Calculations on a dilute N solute in ZrAl4C4 (P-3m1) with PBEsol yield a heat of solution of nitrogen on the carbon sublattice of -3.41 eV, an enthalpy of solution of N substituting for C at the solubility limit of -0.64 eV and a volume change per N atom substituting for C of -3.4 Å^3.